DFT results

formula & symmetry & case & method & remark & result \\
\hline
TiNbGe$_2$ & Cmmm & - & LDA & - & density of states within about 0.2 eV of the Fermi level 0.527 states/eV per atom; mean Fermi velocity 4.145 10⁵ m/s \\
Ga$_2$PAs & P3m1 & +2.4% biaxial strain parallel to (0001) & PBE+D3 & - & energy relative to the unstrained cell 13.04 meV/atom; mean in-plane stress, positive in tension 3.803 GPa \\
PbSnGe$_2$ & Pmn2$_1$ & -2% biaxial strain parallel to (001) & PBEsol & - & volume 30 Å³ per atom \\
HfZrO4 & Pc & - & r2SCAN & doubtful: it includes the strain energy of another functional's geometry & formation energy -3.9 eV per atom \\
SiGe & R-3m & - & Tersoff (force field) & - & lowest optical phonon at the zone centre (negative if imaginary) 142.7 cm⁻¹ \\
SnGeSe$_2$ & - & 2D slab, under an in-plane biaxial strain of +1.2% & rev-vdW-DF2 & - & mean distance to the nearest neighbour 2.618 Å; height between the outermost atoms 8.388 Å; shortest distance from Sn to its first shell of neighbours 2.742 Å \\
SnSi4 & C2/m & on the lattice of GeSi4 & PW91 & - & density of states within about 0.2 eV of the Fermi level 0.091 states/eV per atom \\
Ni$_2$CoFe$_3$ & P4/mmm & +1% biaxial strain parallel to (001) & PBE & - & calculated band gap 0.0 eV \\